DFT results

crystal  space group  theory  result
NbCoRu2  P4/mmm  DFT (r2SCAN)  electric field gradient Vzz at Nb -0.39 ×10²¹ V/m²; Nb quadrupolar asymmetry parameter ηQ 0.06; Nb NQCC (absolute value) 2.99 MHz; max. NQR freq. (Nb) 0.498 MHz; electric field gradient Vzz at Co 3.26 ×10²¹ V/m²; Co quadrupolar asymmetry parameter ηQ 0.24
Bi2Si3O9  P63/m, hexagonal  DFT (r2SCAN)  electric field gradient Vzz at Bi -53.6 ×10²¹ V/m²; Bi quadrupolar asymmetry parameter ηQ 0.00; Bi NQCC (absolute value) 547 MHz; max. NQR freq. (Bi) 91.1 MHz; electric field gradient Vzz at Si 2.49 ×10²¹ V/m²; Si quadrupolar asymmetry parameter ηQ 0.46